Calculated properties

L10 NiFe (P4/mmm), (110) surface, 5.2 Å film by PBEsol -> average nearest-neighbor distance 2.440 angstrom, slab thickness between the outermost nuclei 3.457 angstrom, shortest interatomic contact 2.428 angstrom
ordered Hf₀.₅Ti₀.₅Si (Pmn2₁, orthorhombic), (100) surface, 7.4 Å thick layer by PBE -> average nearest-neighbor distance 2.498 angstrom, slab thickness between the outermost nuclei 5.757 angstrom, shortest interatomic contact 2.391 angstrom
CoNi2Cu3 (Pmmm), (110) surface, 4.1 Å film by PBE -> average nearest-neighbor distance 2.445 angstrom, slab thickness between the outermost nuclei 2.125 angstrom, shortest interatomic contact 2.372 angstrom
hcp Y (P63/mmc), (10-11) surface, 8.2 Å film by PBEsol -> average nearest-neighbor distance 3.393 angstrom, slab thickness between the outermost nuclei 5.626 angstrom, shortest interatomic contact 3.378 angstrom
ordered In₀.₅Ga₀.₅S (Pmn2₁, orthorhombic), (100) surface, 5.7 Å thick layer by PBEsol -> average nearest-neighbor distance 2.350 angstrom, slab thickness between the outermost nuclei 4.136 angstrom, shortest interatomic contact 2.203 angstrom
CoPtSi₂ (Pmn2₁, orthorhombic), (100) surface, 10.3 Å thick layer by PBEsol -> average nearest-neighbor distance 2.275 angstrom, slab thickness between the outermost nuclei 8.450 angstrom, shortest interatomic contact 2.192 angstrom
Ta2GaC MAX phase (P63/mmc), (10-10) surface, 10.7 Å film by PBEsol -> average nearest-neighbor distance 2.291 angstrom, slab thickness between the outermost nuclei 9.491 angstrom, shortest interatomic contact 2.119 angstrom
α-zirconium (P6₃/mmc, hexagonal), (101̄1) surface, 19.7 Å thick layer by PBE -> average nearest-neighbor distance 3.122 angstrom, slab thickness between the outermost nuclei 17.39 angstrom, shortest interatomic contact 3.070 angstrom